Si(110) with an overlayer of SiO2, added B atom (bonded to 2 O at 1.36 Å and 1 Si at 2.07 Å; 1.0 Å into the amorphous SiO2 from the interface) at a Si dangling bond (backed by two O and one Si) with B in place of the Si (charge 0; 1.0 Å into the amorphous SiO2 from the interface) in a stack by r2SCAN ΔSCF on HSE06 geometries (remark: atoms' shifts narrowly missed their lab check; one small model of the interface) → core-level B 1s binding energy (from the valence band maximum of Si, calibrated to one measured line) 191.20 eV